Calculated properties

When a surface In atom (bonded to 5 O, and to Cl of the adsorbate; 1.3 Å below the adsorbate-free surface's top heavy atom) beside reacted TaCl5 (split into Cl4Ta (on In and O) and Cl (on In)) on In2O3(111) (bixbyite, clean surface) (coverage 0.56 × 10¹⁴ cm⁻²) is calculated with PBEsol ΔSCF on r2SCAN+rVV10 geometries (remark: its lab check passed, but had no case like this; its calibration, in a metal, may not carry over; other products may be lower), the core-level In 3d5/2 binding energy (from the vacuum level of the adsorbate-free surface, calibrated to one measured line) is 449.77 eV.